Computed values

We ran HSE06 ΔSCF on r2SCAN+rVV10 geometries on a surface O atom (bonded to H and Si, and to Mo of the adsorbate; donating an H bond to O; 0.1 Å below the adsorbate-free surface's top heavy atom) beside the adsorbed product of the step O-MoCl4* + MeOH → O-MoCl3(OMe)* + HCl (earlier: MoCl5 binds at O-H and loses Cl as HCl) on low-cristobalite SiO2 (101) facet terminated by single silanols at 4.9/nm² (θ = 0.61 nm⁻²) (remark: its lab check passed, but had no case like this; the product may have lower forms) and found that its core-level O 1s binding energy (from the vacuum level of the adsorbate-free surface, calibrated to one measured line) is 539.06 eV and its core-level O 1s binding-energy shift (relative to the substrate's own line) is 1.11 eV. When a surface O atom (bonded to Al, and to Mo of the adsorbate; 0.6 Å above the adsorbate-free surface's top heavy atom) beside the adsorbed product of the step O-MoF5* + H2O → O-MoF4(OH)* + HF (earlier: MoF6 binds at O-H and loses F as HF) on hydroxylated α-Al2O3(0001) slab carrying 15.3 bridging OH groups per square nanometer of surface (θ = 0.73 nm⁻²) is calculated with HSE06 ΔSCF on r2SCAN+rVV10 geometries (remark: its lab check passed, but had no case like this; the product may have lower forms; less sure, as electrons probably drifted into a level that the hole pulls down), the core-level O 1s binding energy (from the vacuum level of the adsorbate-free surface, calibrated to one measured line) is 536.18 eV and the core-level O 1s binding-energy shift (relative to the substrate's own line) is 2.02 eV. When a surface O atom (bonded to Hf, and to Cl of the adsorbate; 1.2 Å above the adsorbate-free surface's top heavy atom) beside reacted ClF3 (split into ClF (on O) and 2 × F (on Hf)) on bare monoclinic-phase HfO2 (-111) substrate (θ = 0.76 nm⁻²) is calculated with PBEsol ΔSCF on r2SCAN+rVV10 geometries (remark: its lab check passed, but had no case like this; other products may be lower; less sure, as electrons probably drifted into a level that the hole pulls down), the core-level O 1s binding energy (from the vacuum level of the adsorbate-free surface, calibrated to one measured line) is 538.76 eV and the core-level O 1s binding-energy shift (relative to the substrate's own line) is 3.10 eV. We ran r2SCAN ΔSCF on r2SCAN+rVV10 geometries on an O atom (bonded to H and O, and to Zn of the surface; donating an H bond to O) of intact adsorbed H2O2 on bare amorphous InGaZnO4 (coverage 0.86 per nm²) (remark: its lab check passed, but had no case like this; one small patch, and a learned potential made the glass; at best metastable, as a reacted form is lower; less sure, as electrons probably drifted into a level that the hole pulls down) and found that its core-level O 1s binding energy (from the vacuum level of the adsorbate-free surface, calibrated to one measured line) is 539.50 eV, its core-level O 1s binding-energy shift (relative to the substrate's own line) is 3.46 eV and its final-state (screening) part of the O 1s shift (relative to the substrate's own line) is 1.24 eV. When an O atom (in O4Ru; bonded to Ru, and to 3 Mo of the surface; one of 2 alike) of reacted RuO4 (split into O3Ru (on Mo) and O (on Mo)) on p(2×1)-O/Mo(110) (0.5 ML, threefold hollow) (θ = 0.89 nm⁻²) is calculated with RPBE ΔSCF on r2SCAN+rVV10 geometries (remark: its lab check passed, but had no case like this; other products may be lower), the core-level O 1s binding energy (from the Fermi level, calibrated to one measured line) is 530.24 eV. We ran RPBE ΔSCF on r2SCAN+rVV10 geometries on an O atom (bonded to C and Hf, and to W of the surface; one of 3 alike) of intact adsorbed Hf(OMe)4 on pristine tungsten (110) substrate (θ = 0.88 nm⁻²) (remark: its lab check passed, but had no case like this) and found that its core-level O 1s binding energy (from the Fermi level, calibrated to one measured line) is 531.70 eV. When an O atom (in C3H6O2; bonded to C, and to Si of the surface) of reacted EtCOOH (inserted into a surface Si-Si bond) on silicon (100) surface (2×1) whose dimers each carry one hydrogen atom and one OH group, with all the groups on the same side of the row (θ = 0.85 nm⁻²) is calculated with HSE06 ΔSCF on r2SCAN+rVV10 geometries (remark: other products may be lower), the core-level O 1s binding energy (from the vacuum level of the adsorbate-free surface, calibrated to one measured line) is 536.31 eV. When an O atom (in O2; bonded to O, and to Si of the surface; accepting an H bond from N) of reacted O3 (split into O2 (on Si) and H2NO (with NH2 from the slab, with no bond to the surface)) on β-Si3N4 (0001) facet functionalized with NH2 at 6.0/nm² and NH at 6.0/nm² (θ = 0.67 nm⁻²) is calculated with HSE06 ΔSCF on r2SCAN+rVV10 geometries (remark: its lab check passed, but had no case like this; other products may be lower; less sure, as electrons probably drifted into a level that the hole pulls down), the core-level O 1s binding energy (from the vacuum level of the adsorbate-free surface, calibrated to one measured line) is 536.62 eV.